| compound | symmetry | method | result |
|---|---|---|---|
| Ni2PdPt8 | C2/m | r2SCAN | avg. Bader vol. (Ni) 9.8 Å^3; avg. Bader vol. (Pd) 13.7 Å^3; avg. Bader vol. (Pt) 15.9 Å^3 |
| orthorhombic Y4BTe3 | Cmmm, no. 65 | r2SCAN+rVV10 | avg. Bader vol. (Y) 16.7 Å^3; avg. Bader vol. (B) 28.4 Å^3; avg. Bader vol. (Te) 40.0 Å^3 |
| orthorhombic lanthanum iron arsenide (LaFeAs2) | Pmma, no. 51 | r2SCAN | avg. Bader vol. (La) 21.7 Å^3; avg. Bader vol. (Fe) 13.3 Å^3; avg. Bader vol. (As) 24.8 Å^3 |
| OsB2 | P63/mmc | r2SCAN | avg. Bader vol. (Os) 13.8 Å^3; avg. Bader vol. (B) 6.7 Å^3 |